Calculated properties

According to HSE06 on r2SCAN geometries, a Ga atom (bonded to 5 O; to 4 O without the defect; 2.37 Å from the defect) at interstitial H (charge -1; as a hydroxyl; nearest metals Ga at 2.4 Å, In at 2.6 Å, Ga at 2.7 Å, Ga at 2.9 Å and Zn at 3.1 Å) in a-InGaZnO4 (cooling rate 3 K/ps) (remark: such values missed their lab check; a learned potential made the glass; metals trap two of the electrons, and in HSE06 such forms are almost never as stable as charge +1) has a quadrupole coupling C_Q of ⁷¹Ga of -19.2 MHz. According to binary-encounter-Bethe (BEB) theory on Hartree-Fock orbitals with an ωB97M-V threshold, gaseous CH2F (name: fluoromethyl radical) has a peak total electron-impact ionization cross section of 3.50 Å². At the PBE0-D3(BJ)/SMD//B3LYP-D4 level, the NH2OH + Si(OH)3(NH2) reaction yielding NH3 + Si(OH)3(ONH2) in water (undissociated species, c = 1 mol/L, pure H2O as implicit solvent only) (remark: checked against only a few measurements) shows a Gibbs energy of reaction at 25 °C of -26.7 kJ/mol. At the transition-state theory on r2SCAN+rVV10 level, the reaction NH3(g) → NH2* + H* (dissociative adsorption) at the two atoms of one dimer (bare Si and bare Si) on otherwise Cl-terminated Si(001)-(2×1) (calculated in a cell of 2.36 square nanometers) (remark: this method missed its lab check on barriers) shows a log10 of the rate constant of crossing the barrier in s⁻¹ (from the adsorbed state, 400 °C) of 6.3, a log10 of the rate constant of crossing the barrier in s⁻¹ (from the adsorbed state, 600 °C) of 7.9, a log10 of the rate constant of crossing the barrier in s⁻¹ (from the adsorbed state, 800 °C) of 8.8 and a log10 of the rate constant of crossing the barrier in s⁻¹ (from the adsorbed state, 1000 °C) of 9.5. At the harmonic transition-state theory on r2SCAN+rVV10//rev-vdW-DF2 level, the reaction Rh(C2H4)2(acac)* + O* → Rh(CH3C(O)CHC(CH2)O)(C2H4)2* + OH* on Rh(211) (acac: acetylacetonate) (remark: the same calculation in rev-vdW-DF2 missed its lab check on barriers; the slab's lower magnetic state isn't used) shows a log10 of the forward rate constant in s⁻¹ (200 °C, per site at unit coverages) of 3.8, a log10 of the forward rate constant in s⁻¹ (300 °C, per site at unit coverages) of 5.3, a log10 of the forward rate constant in s⁻¹ (400 °C, per site at unit coverages) of 6.3 and a log10 of the backward rate constant in s⁻¹ (300 °C, per site at unit coverages) of -10.2. According to scalar-relativistic LDA, the isolated neutral Br–Sb diatomic system (lowest-energy state found, separate α and β spatial orbitals) (remark: unlike r2SCAN's) has a net number of unpaired spins (0.6 Å apart) of 2. According to ωB97X-D3(BJ), gaseous SbHF2⁻ (doublet, anion of: difluorohydridoantimony) has a Sb-H distance of 1.711 Å, a Sb-F distance (center to ligand) of 2.104 Å, a F-Sb-F angle of 167 degrees and a F-Sb-H angle of 83 degrees. According to ωB97X-D3(BJ), gaseous RhCp(NH3)⁻ (doublet, rearranged, anion of: ammine(cyclopentadienyl)rhodium) (remark: the ion is at best metastable) has a Hirshfeld charge on the Rh atom of -0.23 e and a Hirshfeld spin population on the Rh atom of 0.97. According to HSE06 on r2SCAN geometries, an O atom (bonded to 1 In and 3 Zn at 1.97 to 2.07 Å) in amorphous In-Zn mixed oxide with a molar In-to-Zn ratio of 1:2 (defect-free, melt-quenched sample 1) (remark: such values missed their lab check; a learned potential made the glass; the sign means little, as η is near 1) has a quadrupole coupling C_Q of ¹⁷O of -2.60 MHz. According to CCSD(T)//PBE0-D3(BJ), the gas-phase reaction AlH(CH3)F → Al(CH3) + HF (remark: the same calculation in ωB97M-V missed its lab check on main-group barriers) has an activation enthalpy at 298 K (one step) of 334.3 kJ/mol. At the r²SCAN level, interstitial C in MgO [Fm-3m] (remark: this charge state isn't settled) shows a distance from the C atom to its nearest neighbour, O (charge +3) of 1.39 Å and a distance from the C atom to its nearest neighbour, O (charge 0) of 1.30 Å. At the r²SCAN level, an antimony dopant on a hafnium site (Sb_Hf) in ordered Hf0.5Zr0.5O2 [Pc] (polar orthorhombic phase, Hf and Zr in alternate (001) planes, charge +1, atom: Zr with 7 O at 2.02 to 2.32 Å, 3.5 Å from the defect) shows a Bader charge of Zr (ground state) of 2.68 e and a change in the Bader charge of Zr (from the perfect crystal) of 0.01 e. At the ωB97M-V//PBE0-D3(BJ) level, the gas-phase reaction Si(nPr)(OMe)3 + H2O → Si(OH)(OMe)3 + C3H8 (remark: not checked against measurements; the barrier from the reactants' complex may be much higher) shows an activation enthalpy at 298 K (one step, from separated reactants) of 162.7 kJ/mol, a Gibbs energy of activation at 298 K and 1 bar (one step, from separated reactants) of 218 kJ/mol, a Gibbs energy of activation at 500 K and 1 bar (one step, from separated reactants) of 253 kJ/mol and a Gibbs energy of activation at 700 K and 1 bar (one step, from separated reactants) of 288 kJ/mol. According to r2SCAN+SOC + Boltzmann transport with a constant mean free path, LaNiSi [I41md] (r2SCAN-optimized geometry) (remark: the same calculation in r2SCAN missed its lab check) has an apparent carrier density from the size of the mean Hall coefficient at 295 K of 3.20 ×10²² cm⁻³ and a Hall mobility at 295 K per nm of mean free path of 0.942 cm²/(V s). According to HSE06 on r2SCAN geometries, an In atom (bonded to 5 O; 3.83 Å from the defect) at interstitial H (charge -1; as H on metal; nearest metals In at 1.7 Å, Zn at 2.3 Å, Ga at 3.0 Å, In at 3.4 Å and In at 3.4 Å) in amorphous In-Ga-Zn-O (In:Ga:Zn = 2:1:1) (remark: such values missed their lab check, which had only other elements; a learned potential made the glass; usually not the lowest form at this charge) has a quadrupole coupling C_Q of ¹¹⁵In of 151 MHz. At the r²SCAN level, an O atom (bonded to 4 In; 3.86 Å from the defect) at an O vacancy holding two H (charge 0; as two H on metals; the missing O was bonded to 4 In; nearest metals In at 1.8 Å, In at 2.4 Å, In at 2.5 Å, In at 3.1 Å and In at 3.7 Å) in amorphous In2O3 (remark: not checked against measurements; a learned potential made the glass; with the core hole its sign may differ) shows an initial-state O 1s binding-energy shift (relative to its element's mean in the defect-free film) of -0.15 eV and an initial-state O 1s binding-energy shift (relative to the same atom without the defect) of -0.26 eV. At the r2SCAN+rVV10 level, the reaction Si-CH3 + NH3 → Si-NH2 + CH4 of one molecule with one Si-CH3 bond in carbon-doped oxide (SiCOH) with two CH3 for every three Si (amorphous Si27C18O45H54 model) (post-reaction structure, single representative site, starting from Si-C length 1.84 Å, attacked Si coordination 3 O + 1 C, leaving C coordination 3 H + 1 Si, angles at C of 109, 110 and 113 deg to the bond) (remark: the glass is a bond-switching model) shows a Bader charge of the attacked Si of 3.24 e and a Bader charge of the molecule's N of -1.65 e. At the LDA level, Si-substituted Pca2₁ HfO2, 6.25% of cation sites ((111)-oriented film, ε = -1% (biaxial), one Hf30Si2O64 special quasirandom structure, monodomain, x1 along the long cell axis, x3 along P referenced to fluorite) (remark: not checked against measurements) shows an elastic constant C44 of 88 GPa, an elastic constant C55 of 74 GPa and an elastic constant C66 of 112 GPa. At the RPBE level, an ordered alloy with Sn substituting for 1 of 8 Al atoms in AlN [P63mc] (WZ structure, P3m1 Al7SnN8 cell, charge state q = 0, tension ∥ [0001], other σ_ij = 0) (remark: not checked against measurements; earlier instabilities weren't tested) shows an ideal tensile strength (first peak of the true stress) of 24.5 GPa, an engineering tensile strain at the peak stress of 11.2 % and a change in the ideal tensile strength from the pure host's of -31.0 %. According to HSE06 on r2SCAN geometries, an O atom (bonded to 1 In and 3 Zn at 1.94 to 2.40 Å) in amorphous In-Zn mixed oxide with a molar In-to-Zn ratio of 1:3 (defect-free, melt-quenched sample 1) (remark: such values missed their lab check; a learned potential made the glass) has a quadrupole coupling C_Q of ¹⁷O of 5.40 MHz. At the HSE level, nickel at an interstitial site (Ni_i) in trigonal LiNbO3 (remark: a further charge may be stable; a lower state may be missing; this method missed its lab check) shows a highest stable charge of 4 e and a lowest stable charge of 0.00 e. At the r2SCAN+rVV10 level, layered hexagonal (held flat) GaN with Sb on 8.33% of the cation sites (stress-free, one quasi-random Ga44Sb4N48 cell) (remark: the same calculation in HSE06 missed its lab check) shows a calculated band gap (counting any defect levels) of 0.90 eV. At the PBE0-D3(BJ)//ωB97X-D3(BJ) level, the gas-phase dissociative ionization e⁻ + ZnH(OtBu) → ZnH⁺ + OtBu + 2 e⁻ (remark: not checked against measurements) shows a thermochemical threshold energy at 0 K of 11.55 eV. At the ωB97M-V without VV10//ωB97X-D3(BJ) level, gaseous SnFCl (name: chlorofluorotin) (remark: not checked against measurements) shows a mean static electronic polarizability of 7.99 Å³.